Formula	Symmetry	System	measured	Theory	Remark	Result
Ba5Ga2 intermetallic	Ibam, No. 72	(100) face	-	DFT-PBEsol	-	surface formation energy 0.47 J/m2
MgZnMo3O8	P63mc	-	-	DFT (r2SCAN)	-	heat of formation -2.23 eV atom⁻¹
cesium tin tungsten nitride Cs2SnWN4	Imm2, No. 44	-	-	r²SCAN+rVV10	-	heat of formation -0.17 eV atom⁻¹
AlAsO4	I41md, No. 109	-	-	hybrid DFT (HSE06)	-	theoretical smallest direct band-gap energy Eg,dir 2.94 eV; theoretical electronic band gap Eg with SOC included 2.94 eV
potassium lanthanum niobium oxide KLaNb4O12	Pmc21, No. 26	-	-	DFT (r2SCAN)	-	net magnetization 0.00 μB/atom
ZnIn(PO4)(SO4)	I-4m2, No. 119	-	-	r²SCAN+U, scaled to measurement	-	r²SCAN+U emission energy Eem of Mn²⁺ 2.63 eV
Lu3MgAs3Te	P4/nmm, No. 129	element: As	-	r²SCAN, with a core hole	-	mean EB(As 3d5/2) with the core hole included 39.95 eV; site-to-site spread in As 3d5/2 binding energy (max − min) 0.03 eV
sodium zinc oxide Na2ZnO2	P21/c, No. 14	-	-	DFT (r2SCAN)	-	shear modulus of elasticity 33 GPa; modulus of elasticity in tension 84 GPa
Ca3C3Se	P-6m2, No. 187	-	-	the study of doping limits (r²SCAN, against HSE06's band edges)	-	E_CBM − E_pin for n-type doping -0.34 eV; EF − EV at the p-type doping limit 0.77 eV; higher of the two doping limits, each measured into the gap from its band edge 0.77 eV
AgZn19Ge20N40	P1, No. 1	-	-	DFT (r2SCAN)	the magnetic order is undecided	net magnetization 0.01 μB/atom
ordered Cd0.125Zn0.875P2	Pc, No. 7	-	-	r²SCAN+rVV10	-	heat of formation -0.29 eV atom⁻¹
Sr4Pd intermetallic	Cmmm, No. 65	-	-	r²SCAN+rVV10	-	theoretical band gap 0.00 eV
ordered Mg0.5Zn0.5S	P-4m2, No. 115	-	-	DFT (r2SCAN)	-	theoretical band gap 3.23 eV
MgSO4	I41/a, No. 88	(112) face	-	DFT (r2SCAN)	-	surface formation energy 0.11 J/m2
niobium vanadium oxide NbV7O20	P1, No. 1	-	-	DFT (r2SCAN)	-	net magnetization 0.00 μB/atom
Cs2TeF4	P4/mmm	-	-	r²SCAN+rVV10	-	crystal density 4.32 g/cc; cohesive energy (E_coh) 3.54 eV atom⁻¹
yttrium beryllium oxide Y2Be2O5	P-1, No. 2	-	-	PBE0	-	net magnetization 0.00 μB/atom
Cs2Na2SnSi11As10P2	Pm, No. 6	-	-	DFT (r2SCAN)	-	heat of formation -0.30 eV atom⁻¹
lutetium zirconium carbide Lu2Zr11C12	P-1, No. 2	-	-	DFT (r2SCAN)	-	cell volume per atom 13.8 Å^3/atom
aluminum fluoride AlF3	Pnma, No. 62	-	AlF3 (R-3c): formation enthalpy -3.912 eV/atom	DFT (r2SCAN)	-	heat of formation -3.60 eV atom⁻¹
Pb3Bi24ThTe12Se12S4	Cm, No. 8	-	-	DFT (r2SCAN)	-	heat of formation -0.39 eV atom⁻¹
tantalum chromium manganese silicide TaCrMnSi6	I4mm, No. 107	-	-	DFT (r2SCAN)	-	theoretical band gap 0.00 eV
Hf3V11C12	R-3	interstitial H	-	DFT (r2SCAN)	-	E_bind (single H interstitial) 0.28 eV; change in cell volume induced by one extra hydrogen atom 0.9 Å^3; change in the cell's net magnetic moment due to a single hydrogen interstitial 0.00 Bohr magnetons
BeZn2Si3As6	Pna21	-	-	hybrid DFT (HSE06)	-	theoretical band gap 1.65 eV
SiO2	C2/m, No. 12	-	SiO2 (amorphous): electronic permittivity 2.13 (293 K, square of refractive index)	DFT (r2SCAN)	-	ε∞ (r2SCAN) 2.17
CsLaTa2O7	Pmc21	(100) surface	-	DFT (r2SCAN)	-	E_vac − E_VBM 4.61 eV
Cs4Mo4(NSO3)(SO4)7	P1, No. 1	-	-	r²SCAN+U	-	crystal density 3.66 g/cc; decomposition energy ΔEd (compound minus competing phases) 36 meV atom⁻¹
platinum gallium silicide Pt3Ga2Si4	P4/mbm, No. 127	-	-	DFT (r2SCAN)	-	shear modulus of elasticity 49 GPa; modulus of elasticity in tension 134 GPa
copper scandium oxide CuSc7O12	R-3, No. 148	-	-	DFT (r2SCAN)	the magnetic order is undecided	net magnetization 0.10 μB/atom
Sr3Ca2As2Te2	R-3m, No. 166	-	-	r²SCAN+rVV10	-	crystal density 4.14 g/cc; decomposition energy ΔEd (compound minus competing phases) 2 meV atom⁻¹; cohesive energy (E_coh) 4.06 eV atom⁻¹
AgCuGaAlS4	I-4, No. 82	(102) face	-	r²SCAN+rVV10	-	surface formation energy 0.73 J/m2
tantalum iridium germanide Ta3Ir12Ge2	Cm, No. 8	-	-	DFT (r2SCAN)	-	crystal density 19.44 g/cc; cohesive energy (E_coh) 7.43 eV atom⁻¹; density of states at the Fermi level 0.43 per eV per atom